DFT results

am-InGaZnO4, Zn atom (bonded to 4 O; 2.41 Å from the defect) at an O vacancy holding one H (charge +1; as H on metal; the missing O was bonded to 1 In, 1 Ga and 1 Zn; nearest metals In at 1.9 Å, Ga at 2.3 Å, Zn at 2.4 Å, In at 2.8 Å and In at 3.4 Å)
functional: LAK on r²SCAN geometries
remark: such values missed their lab check; a learned potential made the glass
electric quadrupole interaction constant C_Q(⁶⁷Zn): 34.8 MHz